Computed values

| Crystal | System | Theory | Remark | Result |
|---|---|---|---|---|
| WO3 glass | reaction W-O + HCl → W-Cl + H-O of one molecule with one W-O bond, averaged over 3 representative bonds | rev-vdW-DF2 on r2SCAN+rVV10 geometries | barely checked against measurements; a learned potential made the glass; its cells are open ones, with large voids; probably about 0.2 eV too low, to judge by coupled cluster on molecules; the search is unsure in glasses with a metal; at some sites the attacked bond doesn't fully break | transition-state energy (relative to the free gas and the empty glass) 0.60 eV |
| cubic diamond (C) | substitutional Fe atom (Fe_C), most stable geometry for each charge state | r²SCAN | - | lowest principal value of the elastic dipole (positive if it expands the crystal) (charge +1, Fermi level at the valence band top) 21.6 eV; middle principal value of the elastic dipole (positive if it expands the crystal) (charge +1, Fermi level at the valence band top) 21.6 eV; highest principal value of the elastic dipole (positive if it expands the crystal) (charge +1, Fermi level at the valence band top) 26.1 eV |
| corundum (Al2O3) | Ge–Cl defect pair (Ge_Al–Cl_O), most stable geometry for each charge state | HSE06 | the supercell may bias an open shell's anisotropy; not checked against measurements | transition level above the valence band top at a hydrostatic volume change of -1.5% (-1/-2) 7.671 eV; transition level above the valence band top at a hydrostatic volume change of +1.5% (-1/-2) 7.402 eV; transition level above the valence band top at -2% biaxial strain in the (001) plane (-1/-2) 7.647 eV; transition level above the valence band top at +2% biaxial strain in the (001) plane (-1/-2) 7.181 eV; transition level above the valence band top at -1% strain under uniaxial stress along [100] in the most favourable orientation (-1/-2) 7.544 eV; transition level above the valence band top at +1% strain under uniaxial stress along [100] in the most favourable orientation (-1/-2) 7.475 eV |
| reaction Ti(cyclo[CCHCHCHCHCH])(C6H6)* → Ti(C6H6)* + cyclo[CCHCHCHCHCH]* on Si/Ti-terminated C54-TiSi2(131) (axes a < b < c) | - | harmonic transition-state theory on rev-vdW-DF2 | this method missed its lab check on barriers | log10 of the forward rate constant in s⁻¹ (200 °C) 4.7; log10 of the forward rate constant in s⁻¹ (300 °C) 6.1; log10 of the forward rate constant in s⁻¹ (400 °C) 7.1; log10 of the backward rate constant in s⁻¹ (300 °C, per site at unit coverages) 4.1 |